Within HSE06@PBE, the (110) surface of zinc-blende GaP [F-43m] (9.6 Å film) is found to have a calculated smallest direct gap of 2.393 eV. In experiments on bulk GaP (F-43m), the smallest direct gap is 2.78 eV (298 K, at zone centre).
Pb substituting for Bi in Rh2Bi [Fm-3m] (1 in 8) was studied in MACE-MPA-0 (machine-learned potential), where its ΔE_sub equals 0.36 eV.
A (11-20)-oriented surface of rhombohedral antimony [#166] (19.5 Å slab) was studied in WC (remark: doubtful), where its DOS within ~0.2 eV of E_F equals 0.202 states/eV per atom.
A (010)-oriented surface of ordered Sn0.5Ge0.5O2 [#65] (6.6 Å slab) was studied in DFT (PBEsol), where its mean nearest-neighbour distance equals 1.924 Å, its slab thickness between the outermost nuclei equals 6.034 Å and its minimum atomic pair distance r_min equals 1.838 Å.
A (11-20)-oriented surface of ZrTi2 [#187] (11.7 Å slab) was studied in DFT-LDA, where its DOS within ~0.2 eV of E_F equals 1.548 states/eV per atom.
Within PET-OMAD-S (machine-learned potential), a lead atom occupying a tantalum lattice site in TaNb2C3 [#71] (in-plane biaxial strain of +2%, (001) orientation (pseudocubic {110}), 1-in-5 substitution) is found to have a ΔE_sub of 7.18 eV.
Within MACE-MPA-0 (machine-learned potential), a (111)-oriented surface of awaruite (FeNi3) (6.0 Å slab) is found to have a surface formation energy of 2.15 J/m².
A (001)-oriented surface of altaite (lead(II) telluride) (12.9 Å slab) was studied in DFT (PBEsol), where its mean nearest-neighbour distance equals 3.058 Å, its slab thickness between the outermost nuclei equals 9.769 Å and its minimum atomic pair distance r_min equals 3.038 Å.
GeSi3O8 [Immm] was studied in DFT (r2SCAN) (remark: doubtful: it includes the strain energy of another functional's geometry), where its E_form equals -2.62 eV atom⁻¹.
A sodium atom occupying a zirconium lattice site in Zr2Co2In [#127] (25% Na-doped) was studied in SCAN, where its DOS within ~0.4 eV of E_F equals 0.609 states/eV per atom, its spin polarization near the Fermi level equals -4.10 %, its net spin magnetic moment per cell equals 4.1 Bohr magnetons and its maximum local spin moment equals 1.402 Bohr magnetons.
A (11-20)-oriented surface of ordered Mg0.5Cd0.5Te [#160] (11.4 Å slab) was studied in DFT (r2SCAN), where its calculated smallest direct gap equals 2.254 eV.
A (110)-oriented surface of ordered Hf0.5Ti0.5N [#123] (8.8 Å slab) was studied in DFT (PBEsol), where its DOS within ~0.2 eV of E_F equals 0.505 states/eV per atom.
Within DFT (PBE), fcc Ir [Fm-3m] is found to have a DOS within ~0.2 eV of E_F of 0.938 states/eV per atom and a mean magnitude of the group velocity on the Fermi surface of 7.754 10⁵ m/s.
A lead atom occupying an indium lattice site in InGa3Se3S [#156] (+2% biaxial strain in the (0001) plane (indexed on the ordered cell), 1 in 4) was studied in r2SCAN+rVV10 (remark: doubtful: the moment doesn't fit the electron count, so bands are partly filled on this k-mesh), where its net spin magnetic moment per cell equals 0.683 Bohr magnetons and its maximum local spin moment equals 0.112 Bohr magnetons.
Tl2TiF6 [P-3m1] was studied in PBE0, where its calculated E_g equals 6.01 eV.
Within DFT (PBEsol), a lead atom occupying a silver lattice site in SmAgCu4 [#216] (1 in every 4 substituted) (remark: not the ground state) is found to have a lattice constant a of 7.151 Å, a ⟨d_NN⟩ (dopant site, 16-fold coordination) of 3.033 Å and a per-atom volume change ΔV/V_0 of 2.010 %.
Within PET-OMAD-S (machine-learned potential), a (100)-oriented surface of Hf2TiN3 [#12] (6.6 Å slab) is found to have a surface formation energy of 1.53 J/m².
Within DFT (PBEsol), a cadmium atom occupying a gallium lattice site (4-fold site) in SrGa4 [#139] (12.5% Cd-doped) (remark: doubtful) is found to have a ⟨d_NN⟩ (dopant site, 4-fold coordination) of 2.692 Å and a per-atom volume change ΔV/V_0 of 2.344 %.
Within MACE-MPA-0+D3(BJ) (machine-learned potential), cadmium metastannate [#12] is found to have a lowest zone-center optical phonon frequency (negative if imaginary) of 68.00 1/cm.
Within DFT (PBE), a (010)-oriented surface of FeB-type titanium monosilicide [#62] (7.3 Å slab) is found to have a surface formation energy of 1.91 J/m².
Within DFT (PBEsol), a neutral oxygen vacancy defect (next to 1 Ga and 2 Sc) in ScGa3O6 [#8] (30-atom cell, chemical potentials of the pure elements) is found to have a defect formation energy of 4.85 eV.
RuCo5Ni [#8] was studied in DFT (PBE), where its E_form equals 0.09 eV atom⁻¹.
A (11-20)-oriented surface of TiMoN2 [#187] (5.7 Å slab) was studied in PET-OMAD-S (machine-learned potential), where its surface formation energy equals 2.31 J/m².
An antimony atom occupying a sulfur lattice site (next to 3 Nb) in NbMoS4 [#187] (6.25% Sb-doped) was studied in rVV10 (remark: doubtful: the average over energy may be far from the value at the Fermi level itself, and can even change the other way), where its DOS within ~0.4 eV of E_F equals 0.365 states/eV per atom.
WGe2 [I4/mmm] was studied in DFT (PBE), where its DOS within ~0.2 eV of E_F equals 0.267 states/eV per atom and its mean magnitude of the group velocity on the Fermi surface equals 4.579 10⁵ m/s.
Within MS2, a germanium atom occupying an arsenic lattice site (next to 3 Al and 1 Ga) in ordered Ga0.2Al0.8As [#44] (20% Ge-doped) is found to have a calculated widest gap in the density of states around E_F of 0.604 eV and a calculated highest occupied to lowest unoccupied eigenvalue gap of 0.000 eV.
Within PET-OMat-S (machine-learned potential), a (11-20)-oriented surface of RhCo [#166] (5.3 Å slab) is found to have a surface formation energy of 2.31 J/m².
A sheet of As2Se3 was studied in revTPSS, where its E_vac − E_CBM equals 3.70 eV.
A nanosheet of ordered BiBr1.5I1.5 was studied in revPBE+D3(BJ) (remark: doubtful), where its IP equals 6.72 eV.
Within DFT (PBE), an antimony atom occupying an arsenic lattice site in famatinite-type Cu3AsSe4 (1 in every 4 substituted) (remark: doubtful: it includes the strain energy of another functional's geometry) is found to have a ΔE_sub of -0.31 eV.
zinc indium selenide [#82] was studied in DFT (PBE), where its elastic stiffness constant C44 equals 22.16 GPa, its Voigt-Reuss-Hill Poisson ratio ν_VRH equals 0.255, its speed of sound (longitudinal, polycrystalline) equals 3.169 km/s, its aggregate shear-wave velocity V_S equals 1.818 km/s and its elastic-constant Debye temperature T_D equals 197.2 K.
A (100)-oriented surface of indium sesquioxide [#12] (17.4 Å slab) was studied in DFT (r2SCAN), where its E_vac − E_CBM equals 5.25 eV. Experiment gives In2O3 (Ia-3) an electron affinity of 4.5 eV.